Simulation summary

| Compound | Symmetry | System | Method | DOS within ~0.4 eV of E_F [states/eV per atom] | Energy relative to the unstrained structure [meV per atom] | Shear stress σ_s [GPa] |
|---|---|---|---|---|---|---|
| Co6HfZr2Si6 | C2/m | +5.4% shear strain between [010] and [001] | GGA-PBEsol | 0.589 | 17.14 | 7.729 |